Calculated properties

At the GGA-PBE level, Hf2Zr2H7O (space group Cmm2) (1 + 1 superlattice) shows a Hf–neighbour distance averaged over the 8 closest atoms of 2.076 Å.